Simulation summary

Zr2VFe3 [R-3m] was studied in LDA, where its N(E) within ~0.4 eV of EF equals 1.236 states/eV per atom, its spin polarization near EF equals -12.71 % and its maximum local spin moment equals 1.216 Bohr magnetons.

The (100) surface of Ni2AuZn [Pmmn] (8.5 Å film) was studied in HSE06 (remark: doubtful: it includes the strain energy of another functional's geometry), where its surface formation energy equals 1.37 J m⁻².

The neutral carbon vacancy (V_C) (next to 2 Ta and 4 Zr) in Zr2Ta2WC5 [C2/m] (30-atom cell) was studied in r2SCAN, where its N(E) within ~0.4 eV of EF equals 0.305 states/eV per atom.

Within r2SCAN, Hf3Ti2In3 [P63/mcm] is found to have a N(E) within ~0.4 eV of EF of 0.942 states/eV per atom.

Within HSE06, silicon at the aluminum position (Si_Al) (8-fold site) in HfNi4Al3 [R-3m] (1 in 12) is found to have a N(E) within ~0.4 eV of EF of 0.397 states/eV per atom.

A neutral B-on-Ni antisite (site 2 of 3) in Ni7B3 [P63mc] (40-atom cell, Ni-rich) was studied in HSE06 (remark: doubtful: it includes the strain energy of another functional's geometry), where its E_form equals 2.74 eV.

MgAg2SiTe4 [I-42m] was studied in HSE06, where its calculated direct band gap equals 1.451 eV.

Within LDA, the neutral niobium vacancy (V_Nb) in Ti2NbSi2 [P4/mbm] (30-atom cell, from the pure elements) (remark: doubtful: it includes the strain energy of another functional's geometry) is found to have an E_form of 3.69 eV.

Within HSE06, the neutral tungsten self-interstitial (W_i) in AgBiW2O8 [C2/m] (24-atom cell) is found to have a calculated widest DOS gap near the Fermi level EF of 0.931 eV and a calculated energy of the lowest unoccupied state relative to the highest occupied state of 0.162 eV.

Within r2SCAN, aluminum at the carbon position (Al_C) in K2PtC6N6 [P-31m] (1 in 18) is found to have a calculated widest DOS gap near the Fermi level EF of 1.836 eV and a calculated energy of the lowest unoccupied state relative to the highest occupied state of 1.836 eV.

Within SevenNet-0 (machine-learned potential), tantalum at the molybdenum position (Ta_Mo) in W3MoCrN5 [P3m1] (1 in 4) is found to have a substitution energy E_sub of -1.03 eV.

a SiC(010) slab [Amm2] (9.4 Å film) was studied in Tersoff (force field) (remark: doubtful: the reference from which the result counts may be unsound), where its surface formation energy equals 0.86 J m⁻². Measurements on SiC (hexagonal, P63mc) find a mean surface energy of 3 J/m².

Within r2SCAN, the neutral nitrogen vacancy (Vac_N) (next to 3 Hf, 1 N and 3 V) in HfNb2VN4 [P3m1] (32-atom cell, from the pure elements) (remark: doubtful) is found to have an E_form of 2.80 eV.

Fe substituting for Pd in Pd2In3 [P-3m1] (1 in 12) was studied in optB88-vdW, where its spin polarization near EF equals -12.35 %, its net spin magnetization integrated over the cell equals 1.924 Bohr magnetons and its maximum local spin moment equals 2.045 Bohr magnetons.

Mn2Sn3O8 [C2/m] was studied in PBEsol, where its calculated energy band gap equals 0.00 eV.

Within vdW-DF-cx, germanium at the aluminum position (Ge_Al) (5-fold site) in LaAl3Si [I4mm] (1 in 15) (remark: doubtful: it includes the strain energy of another functional's geometry) is found to have a substitution energy E_sub of -0.19 eV.

Within MACE-MPA-0 (machine-learned potential), a Sr2Ca2In2N(110) slab [I4_1/amd] (9.1 Å film) is found to have a surface formation energy of 0.66 J m⁻².

Within PET-OMAD-S (machine-learned potential), InAlBP3 [P3m1] is found to have a ΔEf of -0.08 eV/atom.

Within r2SCAN, Fe4PdPtNi10 [P2/m] is found to have a net spin moment of 1.28 Bohr magnetons per atom.

A neutral S-on-Se antisite (site 1 of 2) in Cd4SSe3 [Amm2] (32-atom cell, from the pure elements) was studied in MACE-MPA-0 (machine-learned potential), where its E_form equals 0.01 eV.

Mg5Pt2 [P-1] was studied in LAK, where its N(E) within ~0.4 eV of EF equals 0.346 states/eV per atom.

Within HSE06, Zr6VSb2 [P-62m] is found to have a calculated energy band gap of 0.00 eV.

a TiGa(001) slab [I4_1/amd] (9.6 Å film) was studied in HSE06 (remark: doubtful: it includes the strain energy of another functional's geometry), where its surface formation energy equals 1.49 J m⁻².

Within PBEsol, ZrPd5Ag2 [I4/mmm] is found to have a N(E) within ~0.4 eV of EF of 0.368 states/eV per atom.

Ti4Co3 [P6_3/m] was studied in optB86b-vdW, where its N(E) within ~0.4 eV of EF equals 0.729 states/eV per atom.

Within MS0, beta-TeO3 (remark: doubtful: it includes the strain energy of another functional's geometry) is found to have a ΔEf of -1.00 eV/atom. In the lab, it shows a formation enthalpy of -348 kJ/mol, or -0.902 eV/atom (298 K).

Within DSH, selenium at the oxygen position (Se_O) (site 2 of 2) in AuPO4 [C2/c] (6.25% Se) (remark: doubtful) is found to have a calculated widest DOS gap near the Fermi level EF of 3.380 eV.

Within r2SCAN, Ca5In2 [C2/c] is found to have a N(E) within ~0.4 eV of EF of 0.568 states/eV per atom.

Within PET-OMat-S+D3(BJ) (machine-learned potential), a neutral Nb vacancy in NbSeBr3 [P2/c] (40-atom cell, from the pure elements) is found to have an E_form of 3.78 eV.

Within LDA, the neutral molybdenum vacancy (V_Mo) in TiMoNi2Al4 [Pmm2] (32-atom cell) is found to have a N(E) within ~0.4 eV of EF of 0.698 states/eV per atom, a net spin magnetization integrated over the cell of 0.000 Bohr magnetons and a maximum local spin moment of 0.000 Bohr magnetons.

Within WC, Te substituting for Bi in CuZnBi [F-43m] (12.5% Te) is found to have a N(E) within ~0.4 eV of EF of 0.320 states/eV per atom.

A neutral Mg interstitial in Mg4Co [I4/m] (60-atom cell) was studied in PBEsol, where its N(E) within ~0.4 eV of EF equals 0.526 states/eV per atom, its spin polarization near EF equals -5.68 %, its net spin magnetization integrated over the cell equals 2.6 Bohr magnetons and its maximum local spin moment equals 1.028 Bohr magnetons.